Simulation summary

Crystal	System	Functional	Remark	Bond dissociation energy at 0 K [eV]
gas-phase dissociation ScHEt2 → ScHEt + C2H5	-	r²SCAN-D4//ωB97X-D3(BJ)	not checked against measurements	2.69
gas-phase bond fission of CH2(SiH3)2 yielding SiH3CHSiH3 + H	parent molecule: 1,3-disilapropane	B2GP-PLYP-D3(BJ)//ωB97X-D3(BJ)	not checked against measurements	4.12
gas-phase bond fission of ReS2 yielding ReS + S	-	r²SCAN-D4//ωB97X-D3(BJ)	not checked against measurements; a ground state's spin is unsure	5.28
gas-phase dissociation Hguan → CH3CHNHC(N(CH3)2)NCH(CH3)2 + CH3	parent molecule: N,N'-diisopropyl-N'',N''-dimethylguanidine	ωB97M-V//ωB97X-D3(BJ)	not checked against measurements	3.51
dissociation of gaseous SeO2(OH)2 into SeO2(OH) and OH	-	B2GP-PLYP-D3(BJ)//ωB97X-D3(BJ)	not checked against measurements	2.77
gas-phase bond fission of MoCl6 yielding MoCl5 + Cl	-	PBE0-D3(BJ)//ωB97X-D3(BJ)	not checked against measurements	1.31
dissociation of gaseous TaF5(PH3) into TaF5 and PH3	-	B2GP-PLYP-D3(BJ)//ωB97X-D3(BJ)	not checked against measurements	0.69
dissociation of gaseous C2F3Br into CFBr and CF2	parent molecule: bromotrifluoroethylene	B2GP-PLYP-D3(BJ)//ωB97X-D3(BJ)	not checked against measurements	3.68
gas-phase dissociation AcOEt → OEt + CH3CO	parent molecule: ethyl acetate	r²SCAN-D4//ωB97X-D3(BJ)	not checked against measurements; a structure keeps a stray imaginary mode	3.98
the gas-phase dissociation SbH2(tBu) → SbH(tBu) + H	-	PBE0-D3(BJ)//ωB97X-D3(BJ)	not checked against measurements	2.72
dissociation of gaseous SiF(OH)2 into SiF(OH) and OH	-	PBE0-D3(BJ)//ωB97X-D3(BJ)	not checked against measurements	3.43
gas-phase dissociation MoCl4(OMe) → MoCl3(OMe) + Cl	-	ωB97M-V//ωB97X-D3(BJ)	not checked against measurements	2.23